Computed values

Compound  Symmetry  System  Theory  Remark  Result
V  Im3̄m, #229  point defect Bᵢ, under 1 bar each of B2H6 and H2, if no compound forms  r²SCAN+rVV10 on rescaled r²SCAN geometries  the same calculation in r2SCAN missed its lab check on heats of solution; run without spin, though r2SCAN would give the crystal moments; beyond the dilute limit, so only a formal value  common logarithm of the equilibrium B-to-host atom ratio in solid solution at 100 °C 7.0; common logarithm of the equilibrium B-to-host atom ratio in solid solution at 400 °C 6.4; common logarithm of the equilibrium B-to-host atom ratio in solid solution at 800 °C 6.2
titanium aluminum nitride Ti₂AlN  P6₃/mmc, #194  point defect Bᵢ, under 1 bar each of B2H6 and H2, if no compound forms  RPBE on rescaled r²SCAN geometries  not checked against measurements; beyond the dilute limit, so only a formal value  common logarithm of the equilibrium B-to-host atom ratio in solid solution at 800 °C 0.7